Calculated properties

Compound  Case  Method  Remark  Energy relative to AbBcA BaCcB stacking [meV per unit cell]  Interlayer spacing between the facing atomic planes [Å]
bilayer of α-In2Se3-type In2S3 (fourfold side up) on α-In2Se3-type In2S3 (fourfold side down) midway between AbBcA BaCcB and AbBcA CbAaC stacking  at -4% biaxial strain, sites lettered from the bottom, anions in capitals  rev-vdW-DF2  not checked against measurements; a layer's own planes slip at some shifts, so it may keep its form only by symmetry  16.77  3.086